First-principles data

Formula	System	Functional	Remark	Segregation energy from the same sort of site in bulk RuAl (negative if bound) (most stable site) [eV]
titanium replacing ruthenium at a Σ5 (310)[001] symmetrical tilt boundary in CsCl-structured RuAl	solute coverage 1.18 atoms/nm²	RPBE	not checked against measurements	-1.42